Calculated properties

- Ga2NAs (P3m1, #156), (11-20) face, 9.0 Å thick layer: DFT-LDA valence band maximum below the vacuum level 4.81 eV
- WMoSi4 (Cmmm, #65), (100) face, 6.8 Å thick layer: DFT (r2SCAN) E_surf 2.36 J m⁻²
- wolfram, slab cut parallel to the (110) plane, approximately 13 Å thick, with Ag on the outermost W sites: DFT (PBE) work function Φ 4.49 eV
- Cd8S7Se (Cmmm, #65), P atom occupying a S lattice site (site 2 of 3), dopant: P, 7.14%: DFT-LDA (remark: doubtful: the moment doesn't fit the electron count, so bands are partly filled on this k-mesh) net spin magnetisation per cell 0.531 μB, largest single-site spin moment (m_max) 0.169 μB
- WMoS3Se (P3m1), neutral Mo-on-W antisite, 24-atom cell, from the pure elements: DFT-LDA (remark: doubtful: it includes the strain energy of another functional's geometry) energy of formation -0.21 eV
- WMoN (I41md, #109): WC DOS within ~0.2 eV of EF 0.645 states/eV per atom
- orthorhombic zinc silicon nitride (Pna21, #33), (100) face, 10.6 Å thick layer: PBE+D3(BJ) electron affinity χ 3.27 eV
- D023 zirconium trialuminide, (100) face, 4.0 Å thick layer: MS2 DOS within ~0.2 eV of EF 0.558 states/eV per atom
- MgHg4Te5 (I-4m2, #119), (100) face, 4.6 Å thick layer: DFT (PBEsol) mean distance to the closest neighbouring atom 2.746 Å, slab thickness between the outermost nuclei 3.337 Å, closest atom–atom distance 2.733 Å
- TaWSSe3 (P3m1, #156): r²SCAN+rVV10 DOS within ~0.4 eV of EF 0.335 states/eV per atom
- Sn2GeSeTe2 (P3m1, #156): DFT (PBE) cell parameter a 4.339 Å, c 11.00 Å, density 5.965 g/cc, mean distance to the closest neighbouring atom 2.947 Å, closest atom–atom distance 2.895 Å
- TiWC2 (R-3m): DFT (PBE) DOS within ~0.2 eV of EF 0.301 states/eV per atom, Fermi velocity averaged over the Fermi surface 6.188 10⁵ m/s
- germanium (P63/mmc, #194), (0001) face, 12.0 Å thick layer: vdW-DF2 work function Φ 4.07 eV [lab value: Ge (Fd-3m): work function = 4.8 eV (in vacuum)]
- LiNiO2 (I41/amd), (001) surface, 8.3 Å film: PET-OMAD-S (machine-learned potential) E_surf 1.38 J m⁻²
- LaPt2Si2 (I4/mmm), neutral Si interstitial, 25-atom cell, from the pure elements: DFT (r2SCAN) (remark: doubtful: it includes the strain energy of another functional's geometry) energy of formation 3.94 eV
- MoSeTe (Pmn21, #31), 2D sheet, number of layers: 1: DFT (r2SCAN) DOS within ~0.2 eV of EF 0.175 states/eV per atom
- rock-salt PbTe (Fm-3m), neutral Pb vacancy, 32-atom cell, Pb-rich: r²SCAN+rVV10 (remark: doubtful: it includes the strain energy of another functional's geometry) energy of formation 2.43 eV
- Li2TaSbO6 (R-3, #148), (11-20) face, 10.4 Å thick layer: DFT (PBE) E_surf 1.23 J m⁻²
- TaMoS2Te2 (P-6m2, #187), neutral O interstitial defect, 24-atom simulation cell, with respect to the elemental phases: PBE+D3(BJ) energy of formation -0.55 eV
- indium(III) nitride, (11-20) face, 3.5 Å thick layer: DFT (PBEsol) valence band maximum below the vacuum level 5.54 eV
- GeSnC2 (R3m, #160), (11-20) face, 3.4 Å thick layer: DFT (PBE) DOS within ~0.2 eV of EF 0.404 states/eV per atom
- B2 cobalt monoaluminide: DFT (PBE) (remark: doubtful) DOS within ~0.4 eV of EF 0.436 states/eV per atom
- ScIn2GaO6 (R3, #146), neutral vacancy on the Sc sublattice, 40-atom simulation cell: DFT (PBE) average outward breathing displacement of the defect's nearest neighbours 0.205 Å, largest displacement of a host atom 0.373 Å
- PdTeSe (P3m1), I substituting for Te, 11.1% I: DFT (PBEsol) cell parameter a 3.910 Å, c 4.882 Å, ⟨dNN⟩ (dopant site, 3-fold coordination) 2.700 Å, atomic volume change ΔΩ/Ω0 0.842 %
- hafnium trialuminide (C2/m, #12), neutral vacancy on the Hf sublattice, Al-rich limit, 32-atom supercell: SevenNet-0 (machine-learned potential) energy of formation 0.64 eV
- copper, (001) face, 10.7 Å thick layer: DFT (PBEsol) mean distance to the closest neighbouring atom 2.509 Å, slab thickness between the outermost nuclei 8.882 Å, closest atom–atom distance 2.498 Å
- Mo4SSeTe6, neutral vacancy on the Mo sublattice (next to 2 Mo, 1 S and 5 Te) in a sheet, 24-atom simulation cell, with respect to the elemental phases: PET-OMat-S (machine-learned potential) energy of formation 1.75 eV
- YNi2Ge2 (I4/mmm, #139): MACE-MPA-0 (machine-learned potential) average volume per atom 16.2 Å^3/atom
- CeIr2P2 (P4/nmm, #129), (100) face, 4.1 Å thick layer: DFT (PBEsol) DOS within ~0.2 eV of EF 1.192 states/eV per atom
- Nb2AsP (Imm2, #44), Si atom occupying a P lattice site, dopant: Si, 20%: SCAN (remark: doubtful) DOS within ~0.4 eV of EF 0.303 states/eV per atom
- L11 PtPd, (11-20) face, 8.2 Å thick layer: EAM (force field) E_surf 2.20 J m⁻²
- PdPtS2 (P2/m, #10): DFT (PBE) ΔEf -0.40 eV per atom